At the WC level, TiWAlC (space group P-6m2) (P-6m2 order with 0% unlike pairs) (remark: doubtful: it includes the strain energy of another functional's geometry) shows a total energy with respect to the P3̄m1-ordered phase of 18.06 meV atom⁻¹.